α-cristobalite SiO$_{2}$(101) with 4.9 F atoms per nm², ligand transfer F* + SiHCl(CH3)2 → H* + SiFCl(CH3)2, which hands H to a top Si atom (originally bonded to 3 O and 1 F), in-plane supercell area: 1.63 nm2
functional: RPBE//r2SCAN+rVV10
remark: not checked against measurements
adsorption energy before reaction (negative if bound): 0.18 eV
reaction energy (from the separated reactants to the separated products): -0.06 eV
reaction energy (from the separated reactants to the adsorbed products, before desorption): 0.12 eV
desorption energy of the gaseous product: -0.18 eV